Computed values

* Hf₆Ta₂TeSSe₁₄, 2D form: PBE alloy formation energy referenced to the corresponding Hf₃TaSSe₇ and Hf₃TaTeSe₇ sheets -0.023 meV atom⁻¹